First-principles data

cubic diamond (C), aluminum-vacancy complex, charge -2, spin 1/2, about C2h symmetry, nucleus: C with 3 C at 1.51 to 1.53 Å and 1 Al at 2.00 Å, 2.72 Å from the atom with the most spin, mean of 2 alike by PBEsol on HSE06 geometries (remark: not a gapped ground state in this method) -> isotropic ¹³C hyperfine coupling constant 12.3 MHz, anisotropic ¹³C HFC A_aniso (A∥ = A_iso + 2A_aniso) -2.05 MHz, ∫(ρ↑ − ρ↓) dV over the atom's Voronoi cell 0.036 electrons
4H-CSi, defect pair of a scandium-for-silicon substitution and a fluorine-for-carbon substitution, 4H polytype, charge -1, spin 1/2, on the hexagonal site of Si and the quasi-cubic site of C, about Cs symmetry, nucleus: C with 4 Si at 1.84 to 1.90 Å, 3.55 Å from the atom with the most spin, mean of 2 alike by HSE06 hybrid DFT -> isotropic ¹³C hyperfine coupling constant 10.9 MHz, anisotropic ¹³C HFC A_aniso (A∥ = A_iso + 2A_aniso) 2.39 MHz, ∫(ρ↑ − ρ↓) dV over the atom's Voronoi cell 0.024 electrons, site-projected net spin of s character (PAW sphere) 0.002 electrons, p-projected spin magnetization within the atom's PAW sphere 0.009 electrons